Simulation summary

| compound | system | functional | remark | result |
|---|---|---|---|---|
| the hcp Ru(0001) / 4 atomic planes of fcc Rh(111) / hcp Ru(0001) junction | listed from the bottom up, strained by up to 0.4%, close-packed rows parallel | r2SCAN | an idealized interface | Bader charge transfer per unit area, bottom Ru (positive when this Ru donates electrons) 1.2 e/nm²; net charge per unit area of the Rh from Bader analysis -2.4 e/nm²; top Ru net Bader charge per unit interface area 1.2 e/nm² |
| hcp Ru(0001) / 7 atomic planes of Ta-terminated WC-type TaN(0001) / hcp Ru(0001) junction | listed from the bottom up, matched at 16:13:16 surface cells, strained by up to 1.4%, each crystal's close-packed rows turned from the last one's by 14° then 14° | r2SCAN | an idealized interface | Bader charge transfer per unit area, bottom Ru (positive when this Ru donates electrons) -5.2 e/nm²; Bader charge transfer per unit area, TaN (positive when the TaN donates electrons) 10.5 e/nm²; top Ru net Bader charge per unit interface area -5.2 e/nm² |
| hcp Ru(0001) / ~7 Å melt-quenched TiO / hcp Ru(0001) junction | the lowest in energy of 3 small samples, listed from the bottom up, close-packed rows parallel | r2SCAN | a learned potential made the glass | Bader charge transfer per unit area, bottom Ru (positive when this Ru donates electrons) -6.8 e/nm²; Bader charge transfer per unit area, TiO (positive when the TiO donates electrons) 14.2 e/nm²; top Ru net Bader charge per unit interface area -7.4 e/nm² |
| trilayer of hcp Ru(0001), an N-terminated B1 TiN(111) film 15 atomic planes thick, and hcp Ru(0001), listed bottom to top | listed from the bottom up, matched at 9:7:9 surface cells, strained by up to 1.6%, each crystal's close-packed rows turned from the last one's by 19° then 19° | r2SCAN | an idealized interface | Bader charge transfer per unit area, bottom Ru (positive when this Ru donates electrons) 4.6 e/nm²; Bader charge transfer per unit area, TiN (positive when the TiN donates electrons) -9.1 e/nm²; top Ru net Bader charge per unit interface area 4.6 e/nm² |